Simulation summary

According to DFT-LDA, VInSe2(11-20) surface (P-6m2, No. 187) (6.6 Å film) has a near-Fermi-level density of states (DOS, window half-width ≈ 0.2 eV) of 0.511 states/eV per atom.
According to r2SCAN+SOC, the (110) surface of Ta4WRu (P4/mmm) (6.8 Å film) has a near-Fermi-level density of states (DOS, window half-width ≈ 0.2 eV) of 0.990 states/eV per atom.
At the r2SCAN+rVV10 level, Ni5Ru(010) surface (Pmmn, No. 59) (11.2 Å film) shows a near-Fermi-level density of states (DOS, window half-width ≈ 0.2 eV) of 0.942 states/eV per atom, a spin polarisation of the electronic states near the Fermi level of -51.66 % and a max. atomic spin moment ms of 1.525 μB.
According to BEEF-vdW, NiCoFeMn (P3m1, No. 156) has a near-Fermi-level density of states (DOS, window half-width ≈ 0.2 eV) of 1.300 states/eV per atom, an average vF of 2.430 10⁵ m/s, a spin polarisation of the electronic states near the Fermi level of -23.33 % and a max. atomic spin moment ms of 1.447 μB.
According to r²SCAN, Pt3CoFe2(110) surface (P2/m, No. 10) (9.2 Å film) has a near-Fermi-level density of states (DOS, window half-width ≈ 0.2 eV) of 0.606 states/eV per atom, a spin polarisation of the electronic states near the Fermi level of -55.76 % and a max. atomic spin moment ms of 3.448 μB.
At the r²SCAN level, the (110) surface of Y2SbTe (P4/mmm) (18.3 Å film) (remark: doubtful) shows a near-Fermi-level density of states (DOS, window half-width ≈ 0.2 eV) of 0.345 states/eV per atom.
According to r2SCAN+rVV10, NiIr(001) surface (I41/amd, No. 141) (11.2 Å film) has a near-Fermi-level density of states (DOS, window half-width ≈ 0.2 eV) of 1.393 states/eV per atom.
At the GGA-PBEsol level, InTi4GeN2(11-20) surface (P-6m2, No. 187) (7.6 Å film) shows a near-Fermi-level density of states (DOS, window half-width ≈ 0.2 eV) of 0.565 states/eV per atom.
According to r²SCAN, RhHfGe(10-10) surface (P-62m, No. 189) (22.7 Å film) has a near-Fermi-level density of states (DOS, window half-width ≈ 0.2 eV) of 0.572 states/eV per atom.
At the r2SCAN+SOC level, CuAu-type IrNb(101) surface (4.6 Å film) (remark: doubtful: the cells may differ in a second way, such as a distortion that only some of them made, so their differences needn't come from the stated change) shows a near-Fermi-level density of states (DOS, window half-width ≈ 0.2 eV) of 0.823 states/eV per atom.
At the r2SCAN+SOC level, Cu2BaP4(010) surface (Fddd, No. 70) (7.5 Å film) shows a near-Fermi-level density of states (DOS, window half-width ≈ 0.2 eV) of 0.182 states/eV per atom.
At the r²SCAN level, VTi2N3(010) surface (P21/m, No. 11) (5.9 Å film) shows a near-Fermi-level density of states (DOS, window half-width ≈ 0.2 eV) of 0.579 states/eV per atom.
According to PBEsol+SOC, EuCuOSe (P4/nmm) has a near-Fermi-level density of states (DOS, window half-width ≈ 0.2 eV) of 1.391 states/eV per atom, a max. atomic spin moment ms of 6.125 μB and a max. abs. orbital moment on a single atom of 1.084 μB.
According to HSE, the (010) surface of Pt2GeBi (Pbcm) (3.6 Å film) has a near-Fermi-level density of states (DOS, window half-width ≈ 0.2 eV) of 0.463 states/eV per atom.
According to DFT-LDA, a (10-10) film of Sc2Co3Al (about 9 Å thick (on the ordered crystal's own axes), with Ni for the outermost Co) has a near-Fermi-level density of states (DOS, window half-width ≈ 0.2 eV) of 1.080 states/eV per atom and a max. atomic spin moment ms of 0.013 μB.
At the mBEEF level, Rh4Ru(001) surface (I4/m, No. 87) (7.5 Å film) shows a near-Fermi-level density of states (DOS, window half-width ≈ 0.2 eV) of 1.639 states/eV per atom.
At the r2SCAN+rVV10 level, the (010) surface of ZrTiN (C2/m) (6.3 Å film) shows a near-Fermi-level density of states (DOS, window half-width ≈ 0.2 eV) of 0.839 states/eV per atom.
At the HSE level, ScAgGa (Immm) shows a near-Fermi-level density of states (DOS, window half-width ≈ 0.2 eV) of 0.429 states/eV per atom.
At the DFT-LDA level, Sc2Se(10-11) surface (P63/mmc, No. 194) (8.9 Å film) shows a near-Fermi-level density of states (DOS, window half-width ≈ 0.2 eV) of 1.204 states/eV per atom.
According to HISS, the (100) surface of NbW2Mo4 (I4mm) (7.9 Å film) has a near-Fermi-level density of states (DOS, window half-width ≈ 0.2 eV) of 0.811 states/eV per atom.
At the HSEsol level, a (100) surface slab of GaScY (about 8 Å thick (on the ordered crystal's own axes), with Cd for the outermost Ga) shows a near-Fermi-level density of states (DOS, window half-width ≈ 0.2 eV) of 0.961 states/eV per atom.
At the r²SCAN level, Sn4AuSb(001) surface (C2/c, No. 15) (8.8 Å film) shows a near-Fermi-level density of states (DOS, window half-width ≈ 0.2 eV) of 0.473 states/eV per atom.
According to GGA-PBEsol, the (100) surface of SrMg2PtSi (I4mm) (8.8 Å film) has a near-Fermi-level density of states (DOS, window half-width ≈ 0.2 eV) of 0.533 states/eV per atom.
According to PBEsol+SOC, PtU (R-3m, No. 166) has a near-Fermi-level density of states (DOS, window half-width ≈ 0.2 eV) of 2.416 states/eV per atom and a max. atomic spin moment ms of 0.042 μB.